Q: What does r²SCAN on r²SCAN+rVV10 geometries give for a C atom (bonded to H, 2 C and Co, and to Ir of the surface) of intact adsorbed CoCp2 on bare Ir(111) (coverage 0.98 per nm²) (remark: partly dissociated, with a bond stretched by over 18%; may be in another magnetic state)?
A: The Bader charge of C (ground state) is -0.18 e, the Bader charge of C (with the core hole, counting its charge) is -1.24 e and the adsorbate's gain of Bader electrons with the core hole (which overstates the charge transfer) is 0.81.

Q: What does r²SCAN on r²SCAN+rVV10 geometries give for a C atom (bonded to O, and to Ti of the surface) of intact adsorbed CO on clean (101)-oriented anatase-type TiO₂ surface (coverage 0.86 per nm²) (remark: less sure, as electrons probably drifted into a level that the hole pulls down)?
A: The Bader charge of C (with the core hole, counting its charge) is 0.81 e and the adsorbate's gain of Bader electrons with the core hole (which overstates the charge transfer) is 0.59.

Task: estimate the r²SCAN on r²SCAN+rVV10 geometries result for a C atom (bonded to 3 F and C; one of 2 alike) of intact adsorbed hexafluoroacetylacetone (enol) on aminated m-HfO₂(001) surface with bridging NH₂ and bridging OH coverages of 3.8 and 3.8 nm⁻², respectively (coverage 0.95 per nm²) (remark: the surface is metastable, as it has a lower form; at best metastable, as a reacted form is lower; a bond of the surface opens).
Answer: Bader charge of C (ground state) 1.83 e, Bader charge of C (with the core hole, counting its charge) 0.91 e and adsorbate's gain of Bader electrons with the core hole (which overstates the charge transfer) 0.20

Q: What does DFT-r2SCAN give for a C interstitial (Cᵢ) in tetragonal tantalum metal (space group P4₂/mnm) (most stable site, C next to 7 Ta)?
A: The Bader charge of C is -1.81 e and the Bader volume of C is 11.1 Å³.

Q: What does r²SCAN on r²SCAN+rVV10 geometries give for a C atom (in C11H24N3Zr; bonded to H, 2 C and Zr; one of 5 alike) of reacted ZrCp(NMe2)3 (turned into C11H24N3Zr (with H from the slab, on O)) on β-Si3N4(0001) with 6.0 OH and 6.0 NH per nm² (coverage 0.67 per nm²) (remark: the surface is metastable, as it has a lower form; other products may be lower)?
A: The Bader charge of C (ground state) is -0.16 e, the Bader charge of C (with the core hole, counting its charge) is -1.27 e, the adsorbate's gain of Bader electrons with the core hole (which overstates the charge transfer) is 0.09 and the range of the initial-state C 1s shifts over the like atoms (highest less lowest) is 0.20 eV.

Q: What does r²SCAN on r²SCAN+rVV10 geometries give for a C atom (bonded to H, C and N; one of 2 alike) of intact adsorbed pyridine on bare Si(111) reconstructed 2×2 with adatoms and rest atoms (coverage 0.65 per nm²) (remark: the real surface's full reconstruction is left out)?
A: The Bader charge of C (ground state) is 0.30 e.

Q: What does r²SCAN on r²SCAN+rVV10 geometries give for a C atom (bonded to O and W; one of 3 alike) of intact adsorbed W(CO)6 on uncovered (0001) face of cobalt (coverage 1.19 per nm²) (remark: at best metastable, as a reacted form is lower)?
A: The Bader charge of C (ground state) is 0.88 e, the Bader charge of C (with the core hole, counting its charge) is 0.22 e and the adsorbate's gain of Bader electrons with the core hole (which overstates the charge transfer) is 0.91.

Q: What does DFT-r2SCAN give for one additional C atom incorporated in an amorphous Ru₃₇Ta₃₇N₂₆ matrix (in one cell, at the most stable site, with nearby atoms Ru 2.08, Ta 2.08, Ru 2.10, Ru 2.11, Ta 2.24, Ta 2.28 Å away) (remark: a learned potential made the glass)?
A: The Bader charge of C is -1.35 e, the rough partial volume of C is 2.6 Å³ and the largest displacement of a host atom (one of Ta) is 0.49 Å.

Q: What does r²SCAN on r²SCAN+rVV10 geometries give for a C atom (in C2H5Al; bonded to 2 H, C and Al) of the adsorbed product of the step O-H* + O-AlEt2* → (O)2AlEt* + C2H6 (earlier: AlEt3 monomer binds at O-H and loses Et as C2H6) on hydroxylated hexagonal La₂O₃(0001) with a surface OH concentration of 10.0 × 10¹⁴ cm⁻² (coverage 0.83 per nm²) (remark: one of several forms of this termination; the surface is metastable, as it has a lower form; the product may have lower forms)?
A: The Bader charge of C (ground state) is -0.60 e.

Task: estimate the r²SCAN on r²SCAN+rVV10 geometries result for a C atom (in C2H6InO; bonded to 3 H and C) of the adsorbed product of the step O-InEt2* + H2O → O-InEt(OH)* + C2H6 (earlier: InEt3 binds at O-H and loses Et as C2H6) on hydroxylated (0001) surface of wurtzite ZnO with 5.6 bridging OH groups per nm² (coverage 0.92 per nm²) (remark: the slab has an unscreened polarization field; the product may have lower forms).
Answer: Bader charge of C (ground state) 0.00 e, Bader charge of C (with the core hole, counting its charge) -1.09 e and adsorbate's gain of Bader electrons with the core hole (which overstates the charge transfer) 0.18

Task: estimate the r²SCAN on r²SCAN+rVV10 geometries result for a C atom (in a molecule with no bond to the surface; bonded to O and Ru; one of 2 alike) of intact adsorbed RuCpEt(CO)2 on α-cristobalite SiO2(101) with 4.9 single silanols per nm² (coverage 0.61 per nm²).
Answer: Bader charge of C (ground state) 0.96 e, Bader charge of C (with the core hole, counting its charge) 0.36 e, adsorbate's gain of Bader electrons with the core hole (which overstates the charge transfer) 0.06 and range of the initial-state C 1s shifts over the like atoms (highest less lowest) 0.14 eV

Task: estimate the r²SCAN on r²SCAN+rVV10 geometries result for a C atom (in C6H8N, which has no bond to the surface; bonded to 2 C and N) of reacted aniline (turned into C6H8N (with H from the slab, with no bond to the surface)) on hydroxylated (0001)-oriented α-Al₂O₃ slab with 5.1 singly coordinated and 5.1 bridging OH groups per nm² (coverage 0.73 per nm²) (remark: other products may be lower).
Answer: Bader charge of C (ground state) 0.31 e, Bader charge of C (with the core hole, counting its charge) -0.89 e and adsorbate's gain of Bader electrons with the core hole (which overstates the charge transfer) 0.08

Q: What does r²SCAN on r²SCAN+rVV10 geometries give for a C atom (in C2H5Zn; bonded to 2 H, C and Zn) of the adsorbed product of the step ZnEt2 → ZnEt* + Et* on bare AlN(10-10) (coverage 1.08 per nm²) (remark: the product may have lower forms)?
A: The Bader charge of C (ground state) is -0.29 e, the Bader charge of C (with the core hole, counting its charge) is -1.13 e and the adsorbate's gain of Bader electrons with the core hole (which overstates the charge transfer) is 0.24.

Task: estimate the r²SCAN on r²SCAN+rVV10 geometries result for a C atom (bonded to N and 3 C) of intact adsorbed Ta(NtBu)(NEt2)3 on bare Ru(0001) (coverage 0.63 per nm²).
Answer: Bader charge of C (ground state) 0.43 e, Bader charge of C (with the core hole, counting its charge) -0.63 e and adsorbate's gain of Bader electrons with the core hole (which overstates the charge transfer) 0.63

Task: estimate the r²SCAN on r²SCAN+rVV10 geometries result for a C atom (bonded to 3 H and N) of intact adsorbed HNEtMe on bare TiN(100) (coverage 0.86 per nm²) (remark: the hole is probably overscreened in this small cell).
Answer: Bader charge of C (with the core hole, counting its charge) -0.87 e and adsorbate's gain of Bader electrons with the core hole (which overstates the charge transfer) 0.60

Task: estimate the DFT-r2SCAN result for C on O's site next to interstitial Li in β-Ga2O3 (space group C2/m) (charge +1, on the O site with 3 Ga at 1.84 to 1.94 Å, atom: C with 1 O at 1.60 Å and 3 Ga at 1.93 to 1.98 Å, part of the defect).
Answer: Bader charge of C (ground state) -0.76 e

Q: What does r²SCAN on r²SCAN+rVV10 geometries give for a C atom (in C6H16HfN2; bonded to 3 H and N; one of 2 alike) of the adsorbed product of the step O-H* + O-Hf(NEtMe)3* → (O)2Hf(NEtMe)2* + HNEtMe (earlier: Hf(NEtMe)4 binds at O-H and loses NEtMe as HNEtMe) on amorphous InGaZnO4 with 6.9 OH per nm² (coverage 0.86 per nm²) (remark: one small patch, and a learned potential made the glass; the surface is metastable, as it has a lower form; the product may have lower forms)?
A: The Bader charge of C (ground state) is 0.47 e, the Bader charge of C (with the core hole, counting its charge) is -0.73 e, the adsorbate's gain of Bader electrons with the core hole (which overstates the charge transfer) is 0.17 and the range of the initial-state C 1s shifts over the like atoms (highest less lowest) is 0.30 eV.

Task: estimate the DFT-r2SCAN result for a complex of a vacancy on the B sublattice and a C dopant on a B site (VB–CB) in h-boron nitride (space group P6₃/mmc) (at the measured lattice, charge -2, atom: C with 3 N at 1.28 to 1.43 Å, part of the defect).
Answer: Bader charge of C (ground state) 1.61 e

Task: estimate the r²SCAN on r²SCAN+rVV10 geometries result for a C atom (bonded to 3 H and In, and to Zr of the surface) of intact adsorbed InMe3 on clean monoclinic ZrO₂(1̄11) surface (coverage 0.75 per nm²).
Answer: Bader charge of C (ground state) -0.46 e, Bader charge of C (with the core hole, counting its charge) -1.23 e and adsorbate's gain of Bader electrons with the core hole (which overstates the charge transfer) 0.16

Task: estimate the r²SCAN on r²SCAN+rVV10 geometries result for a C atom (bonded to 3 H and Al; C-Al 1.97 Å) of intact adsorbed AlMe2Cl on bare (110) face of GaAs (coverage 0.74 per nm²).
Answer: Bader charge of C (ground state) -0.71 e, Bader charge of C (with the core hole, counting its charge) -1.40 e and adsorbate's gain of Bader electrons with the core hole (which overstates the charge transfer) 0.19

Q: What does DFT-r2SCAN give for a complex of a P dopant on a S site and a C dopant on a S site (PS–CS) in 2H-molybdenum(IV) sulfide (space group P6₃/mmc) (2H polytype, at the measured lattice, charge -1, atom: C with 3 Mo at 2.01 Å and 1 P at 2.10 Å, part of the defect)?
A: The Bader charge of C (ground state) is -0.98 e.

Q: What does r²SCAN on r²SCAN+rVV10 geometries give for a C atom (bonded to H and 2 C, and to Ge of the surface) of intact adsorbed MgCp2 on bare (100)-oriented germanium surface with asymmetric dimers in a primitive (2×2) pattern (coverage 0.78 per nm²) (remark: partly dissociated, with a bond stretched by over 18%)?
A: The Bader charge of C (ground state) is -0.24 e, the Bader charge of C (with the core hole, counting its charge) is -1.25 e and the adsorbate's gain of Bader electrons with the core hole (which overstates the charge transfer) is 0.39.

Task: estimate the r²SCAN on r²SCAN+rVV10 geometries result for a C atom (bonded to 2 H, N and C) of intact adsorbed HNEtMe on bare CoSi₂(111) slab whose topmost trilayer is Si–Co–Si (coverage 0.91 per nm²).
Answer: Bader charge of C (ground state) 0.30 e, Bader charge of C (with the core hole, counting its charge) -0.80 e and adsorbate's gain of Bader electrons with the core hole (which overstates the charge transfer) 0.30

Q: What does r²SCAN on r²SCAN+rVV10 geometries give for a C atom (in C6H18HfN3; bonded to 3 H and N; one of 6 alike) of the adsorbed product of the step N-H* + Hf(NMe2)4 → N-Hf(NMe2)3* + HNMe2 on GaN(10-10), with one NH2 on each top Ga and one H on each top N (coverage 1.01 per nm²) (remark: the product may have lower forms)?
A: The Bader charge of C (ground state) is 0.41 e, the Bader charge of C (with the core hole, counting its charge) is -0.76 e, the adsorbate's gain of Bader electrons with the core hole (which overstates the charge transfer) is 0.12 and the range of the initial-state C 1s shifts over the like atoms (highest less lowest) is 0.59 eV.